| compound | space group | case | method | result | lab value |
|---|---|---|---|---|---|
| Al2PtPd | P4/mmm | - | HSE12s | elastic modulus C13 169.0 GPa; elastic modulus C33 208.1 GPa; elastic modulus C44 87.84 GPa; Poisson's ratio (Hill) 0.379 | - |
| Ga2O3 | Pbcn | -1% biaxial strain in the (100) plane | HSE06 hybrid DFT | computed band-gap energy 4.41 eV | unstrained Ga2O3 (β, C2/m): band gap = 4.85 eV |
| SnSe2 | No. 160 | - | HSE06+D3(BJ) | computed band-gap energy 0.00 eV | SnSe2 (P-3m1): band gap = 1.05 eV (approximate value) |
| ZnGa2ZrN4 | No. 82 | - | RPA@r2SCAN | formation energy from the elements -0.72 eV per atom | - |